Calculations on an O atom (bonded to 1 In, 1 Ga and 2 Zn; 3.00 Å from the defect) at interstitial H (charge +1; as a hydroxyl; nearest metals Ga at 2.4 Å, Zn at 2.5 Å, In at 2.7 Å, Ga at 2.8 Å and In at 3.1 Å) in amorphous InGaZnO4 (a-InGaZnO4) with r2SCAN (remark: not checked against measurements; a learned potential made the glass; without the cell's charged background, about 0.2 eV higher per unit of positive charge; with the core hole its sign may differ) yield an O 1s binding energy shift without final-state effects, relative to the O average in the defect-free film of 0.12 eV and a defect-induced initial-state shift in the O 1s binding energy of the same atom of 0.09 eV.